First-principles data

Formula, Case, Method, Remark, "C 1s BE shift (adsorbate-free surface WF added, ref. C bound to O and Cr in Cr(CO)₆ gas) [eV]"
clean Rh(111) surface, "C atom (in C4CrO4; bonded to O and Cr, and to Rh of the surface; C-O 1.21 Å, C-Cr 1.90 Å, C-surface Rh 2.10 Å) of reacted Cr(CO)6 (split into C4CrO4 (on Rh) and 2 × CO (on Rh)), adsorption density 1.01 nm⁻²", PBEsol ΔSCF on r2SCAN+rVV10 geometries, not checked against measurements; other products may be lower, -2.92